DFT results

[MS-B86bl] Cd2Sn2Sr (I4/mmm): density of states within about 0.2 eV of the Fermi level = 0.421 states/eV per atom
[LDA] Fe2MnSi (Fm-3m), +1.5% uniaxial strain parallel to [001]: density of states within about 0.2 eV of the Fermi level = 1.004 states/eV per atom, mean Fermi velocity = 1.331 10⁵ m/s, spin polarisation near the Fermi level = 94.93 %, largest spin moment on one atom = 2.265 μB
[PBEsol] MAX-phase CGeTi2, under biaxial strain of +1% in the (10-10) plane: density of states within about 0.2 eV of the Fermi level = 0.401 states/eV per atom, energy relative to the unstrained cell = 2.802 meV/atom, mean in-plane stress, positive in tension = 3.387 GPa
[r2SCAN] NbAu2Zn3 (P4/mmm): density of states within about 0.2 eV of the Fermi level = 0.387 states/eV per atom, Drude plasma energy (mean over directions) = 6.260 eV, Drude plasma energy (in the basal plane) = 6.382 eV, Drude plasma energy (along c) = 6.006 eV, resistivity times mean free path, ρλ (mean over directions) = 10.04 10⁻¹⁶ Ω m², resistivity times mean free path, ρλ (in the basal plane) = 9.896 10⁻¹⁶ Ω m²
[revTPSS] NZn2 (Pnnm), at the lattice parameters of Co2N: density of states within about 0.2 eV of the Fermi level = 0.344 states/eV per atom
[PBEsol] Ta2V3 (Fmmm): density of states within about 0.2 eV of the Fermi level = 1.354 states/eV per atom, shear modulus (Hill average) = 28.48 GPa, Young's modulus (Hill average) = 81.52 GPa, Poisson's ratio (Hill average) = 0.431, longitudinal speed of sound in a polycrystal = 4.527 km/s, transverse speed of sound in a polycrystal = 1.577 km/s
[MS-PBEl] Ba2PdAuP2 (P-6m2), at 4 GPa (remark: doubtful: the average over energy may be far from the value at the Fermi level itself, and can even change the other way): density of states within about 0.2 eV of the Fermi level = 0.185 states/eV per atom
[revTPSS] CGaHfMo (P-3m1): density of states within about 0.2 eV of the Fermi level = 0.324 states/eV per atom
[PBEsol] AsCu3S4 (I-42m), +3% uniaxial strain parallel to [100]: density of states within about 0.2 eV of the Fermi level = 0.198 states/eV per atom, energy relative to the unstrained cell = 2.953 meV/atom, uniaxial stress, positive in tension = 1.801 GPa
[r2SCAN] In8PbSn (C2/m): density of states within about 0.2 eV of the Fermi level = 0.420 states/eV per atom
[HSE06] AgCdCuSc (F-43m): density of states within about 0.2 eV of the Fermi level = 0.517 states/eV per atom, mean Fermi velocity = 6.209 10⁵ m/s, shear modulus (Hill average) = 31.55 GPa, Young's modulus (Hill average) = 84.50 GPa, elastic constant C11 = 105.1 GPa, elastic constant C12 = 78.68 GPa
[WC] TiCrNiAl (F-43m), -2.4% uniaxial strain along [001]: density of states within about 0.2 eV of the Fermi level = 1.673 states/eV per atom, mean Fermi velocity = 1.301 10⁵ m/s, spin polarisation near the Fermi level = -62.65 %, largest spin moment on one atom = 1.402 μB
[mBEEF] Au2Mo3 (I4/mmm), at the lattice parameters of Ta3Au2: density of states within about 0.2 eV of the Fermi level = 0.613 states/eV per atom
[r²SCAN+D3(BJ)] La2Al3Sn (Pmm2): density of states within about 0.2 eV of the Fermi level = 0.364 states/eV per atom
[mBEEF] AgPtTi6 (Pm-3) (remark: doubtful: the average over energy may be far from the value at the Fermi level itself, and can even change the other way): density of states within about 0.2 eV of the Fermi level = 1.096 states/eV per atom
[PBEsol] SbRh3 (Pm-3m), -2.4% biaxial strain in the (001) plane: density of states within about 0.2 eV of the Fermi level = 0.576 states/eV per atom, mean Fermi velocity = 3.432 10⁵ m/s, energy relative to the unstrained cell = 20.10 meV/atom, mean in-plane stress, positive in tension = -9.241 GPa
[HSE06] Ti4NiAu (P4/mmm): density of states within about 0.2 eV of the Fermi level = 0.476 states/eV per atom
[LDA] AlGeNi (F-43m), at 16 GPa: density of states within about 0.2 eV of the Fermi level = 0.304 states/eV per atom, mean Fermi velocity = 9.523 10⁵ m/s
[mBEEF] LaMg4Sr (F-43m): density of states within about 0.2 eV of the Fermi level = 0.673 states/eV per atom
[r²SCAN+rVV10] B19 PdTi (Pmma): density of states within about 0.2 eV of the Fermi level = 1.045 states/eV per atom, mean Fermi velocity = 3.225 10⁵ m/s
[r2SCAN] P2YZr (P4/mmm): density of states within about 0.2 eV of the Fermi level = 0.329 states/eV per atom, mean Fermi velocity = 7.443 10⁵ m/s, Drude plasma energy (mean over directions) = 5.156 eV, Drude plasma energy (in the basal plane) = 5.036 eV, Drude plasma energy (along c) = 5.388 eV, resistivity times mean free path, ρλ (mean over directions) = 14.97 10⁻¹⁶ Ω m²
[LDA] La2NSn (R-3m), at the lattice parameters of Y2SnN: density of states within about 0.2 eV of the Fermi level = 0.663 states/eV per atom, mean Fermi velocity = 4.143 10⁵ m/s
[PBEsol] BInPtRh2 (P4/mmm) (remark: doubtful: the average over energy may be far from the value at the Fermi level itself, and can even change the other way): density of states within about 0.2 eV of the Fermi level = 0.184 states/eV per atom
[N12] AlZn2 (C2/m): density of states within about 0.2 eV of the Fermi level = 0.300 states/eV per atom